Simulation summary

With r2SCAN, we obtain for Al-site Ru in luzonite Ga₃AlAs₄ (space group #215) (atomically ordered alloy) a Ru–As nearest-neighbour bond length for charge +1 of 2.38 Å, an off-center displacement of Ru (charge state +1) of 0.01 Å, a Ru–As nearest-neighbour bond length for charge 0 of 2.39 Å, an off-center displacement of Ru (charge state 0) of 0.11 Å, a Ru–As nearest-neighbour bond length for charge -2 of 2.41 Å and an off-center displacement of Ru (charge state -2) of 0.01 Å.